Simulation summary

| Formula | Symmetry | System | Theory | Result |
|---|---|---|---|---|
| Ba2CaTcO6 | No. 87 | - | PBEsol | density of states within about 0.2 eV of the Fermi level 0.506 states/eV per atom |
| FeAlSi2 | Cmcm | +4.5% uniaxial strain along [001], other dimensions held | PBEsol | density of states within about 0.2 eV of the Fermi level 0.399 states/eV per atom; energy relative to the unstrained cell 22.00 meV/atom; uniaxial stress, positive in tension 11.68 GPa |
| platinum monogermanide | No. 194 | with the lattice vectors of NiGe | MS2 | density of states within about 0.2 eV of the Fermi level 0.259 states/eV per atom |
| MgScTa | No. 107 | with the lattice vectors of MgScZr | LDA | density of states within about 0.2 eV of the Fermi level 0.950 states/eV per atom; mean Fermi velocity 2.840 10⁵ m/s |
| Fe2CoNi3 | P2/m | - | optPBE-vdW | density of states within about 0.2 eV of the Fermi level 0.788 states/eV per atom; spin polarisation near the Fermi level -59.90 %; largest spin moment on one atom 2.650 μB |
| SrPbZrVO6 | No. 216 | - | PBEsol | density of states within about 0.2 eV of the Fermi level 0.327 states/eV per atom; spin polarisation near the Fermi level 89.39 %; largest spin moment on one atom 0.709 μB |
| A15 Cr3Ge | - | - | r2SCAN+SOC | density of states within about 0.2 eV of the Fermi level 0.717 states/eV per atom |
| rock-salt ZnTe | Fm-3m | - | PBEsol+SOC | density of states within about 0.2 eV of the Fermi level 0.520 states/eV per atom |